Computed values

According to r²SCAN, the (001) surface of W3Ta4Ti (space group Pmmm) has a γ_surf of 2.77 J/m^2.

According to r²SCAN, the (110) surface of MoYB4 (space group Pbam) has a γ_surf of 2.74 J/m^2.

According to r²SCAN, the (110) surface of SnCu2Se2S (space group Cc) has a γ_surf of 0.38 J/m^2.

According to r²SCAN, the (10-11) surface of Zr27AsTe26 (space group P-6m2) has a γ_surf of 1.08 J/m^2.

According to r²SCAN, the (110) surface of SnCu8 (space group I4/mmm) has a γ_surf of 1.27 J/m^2.

At the r²SCAN level, the (211) surface of V6MnSi (space group Pm-3) shows a γ_surf of 2.70 J/m^2.

According to r²SCAN, the (110) surface of PbBi2O6 (space group P42/mnm) has a γ_surf of 0.44 J/m^2.

At the r²SCAN level, the (001) surface of AlPd3La3 (space group Cmcm) shows a γ_surf of 0.99 J/m^2.

At the r²SCAN level, the (112) surface of TaMn3Pt12 (space group P4/mmm) shows a γ_surf of 2.11 J/m^2.

At the r2SCAN+rVV10 level, the (010) surface of SrBi2 (space group Cmcm) shows a γ_surf of 0.57 J/m^2.

According to r²SCAN, the (100) surface of SnZn7Y16S32 (space group P-43m) (remark: may be polar) has a γ_surf of 0.74 J/m^2.

At the r²SCAN level, the (0001) surface of Si5O25P6 (space group R-3) (remark: may be polar) shows a γ_surf of 1.56 J/m^2.

At the r²SCAN level, the (10-1) surface of Na2Te2O5 (space group C2/c) shows a γ_surf of 0.25 J/m^2.

According to r²SCAN, the (041) surface of Al2Ni5Fe (space group Pbam) has a γ_surf of 2.08 J/m^2.

At the r²SCAN level, the (11-20) surface of Nb2Ba4O9 (space group P321) shows a γ_surf of 0.77 J/m^2.

At the r²SCAN level, the (110) surface of AlNi5Sc12 (space group Immm) (without spin polarization) shows a γ_surf of 1.43 J/m^2.

According to r²SCAN, the (11-23) surface of Co4UB (space group P6/mmm) has a γ_surf of 2.32 J/m^2.

At the r2SCAN+rVV10 level, the (130) surface of ZnCu2GeTe3S (space group Cm) shows a γ_surf of 0.52 J/m^2.

At the r²SCAN level, the (130) surface of Sc4TeS2 (space group Cmcm) shows a γ_surf of 0.70 J/m^2.

At the r2SCAN+rVV10 level, the (211) surface of BiPtSb (space group P213) shows a γ_surf of 1.12 J/m^2.

According to r²SCAN, the (001) surface of Sc2Y2O (space group P4/mmm) has a γ_surf of 1.18 J/m^2.

At the r²SCAN level, the (10-1) surface of Pd16B3 (space group C2/c) shows a γ_surf of 1.67 J/m^2.

According to r²SCAN, the (131) surface of Cu5Pd5La2 (space group Cmmm) has a γ_surf of 1.45 J/m^2.

At the r²SCAN level, the (0001) surface of AlFe8Ta3 (space group P3m1) shows a γ_surf of 2.37 J/m^2.